Computed values

| Crystal | Symmetry | Case | Method | Density of states within about 0.4 eV of the Fermi level [states/eV per atom] |
|---|---|---|---|---|
| HfSiW | No. 62 | Ga-for-W substitution, 1 in 8 | MS-PBEl | 0.402 |
| Au2SbY5 | No. 140 | neutral Y self-interstitial, 32-atom cell | r²SCAN+D3(BJ) | 0.734 |
| IrNb | No. 51 | - | LDA | 0.864 |
| CN5Nb4Ta2 | No. 187 | neutral C vacancy defect, 48-atom cell | r²SCAN | 0.225 |
| CuFe2Sc5 | No. 69 | Au-for-Cu substitution, 1 in 4 | HISS | 0.566 |
| CoScSi2Ti | No. 12 | - | LDA | 0.677 |
| V8GaC4 | P-1 | - | HSEsol | 0.448 |
| Ge3Ir4MgSr2 | No. 115 | neutral interstitial H, 30-atom cell | optB88-vdW | 0.363 |
| Y2Ni4CuAs3 | P-4m2 | neutral Ni vacancy (site 1 of 3), 30-atom cell | HISS | 0.300 |
| delta-WN | P-6m2 | Rh substituting for W, 1 in 18 | HSE | 0.342 |
| Rb2NaMgF6 | Fm-3m | Li substituting for Mg, 1 in 4 | GGA-PBEsol | 1.546 |
| NbVW2 | F-43m | neutral V vacancy, 32-atom cell | BLYP | 0.810 |